First-principles data

When HfSi3C2Ge2 (space group P3m1) is calculated with r2SCAN meta-GGA (remark: doubtful: it includes the strain energy of another functional's geometry), the ΔHf is 0.09 eV atom⁻¹. When Cu2CoAl (space group P-3m1) is calculated with GGA-PBE, the average volume per atom is 12.5 Å3/atom.